Calculated properties

Hf2ZrSiO8 (Pmm2), keeping the Hf2ZrTiO8 lattice
functional: PBE
me*: 0.37 m₀